Calculated properties

According to PBE+D3(BJ), a sheet of PtHfSSe3 [No. 6] (number of layers: 1) has a cleavage energy of 0.50 J/m². At the PBE+D3(BJ) level, a sheet of Sb4SeTe5 [No. 10] (number of layers: 1) shows a cleavage energy of 0.45 J/m². According to r2SCAN+D3(BJ), a sheet of InSbSe3 [No. 160] (2 ML) has a cleavage energy of 0.34 J/m². At the PBE+D3(BJ) level, a sheet of Sc2SeTe2 [No. 166] (2 ML) shows a cleavage energy of 0.50 J/m².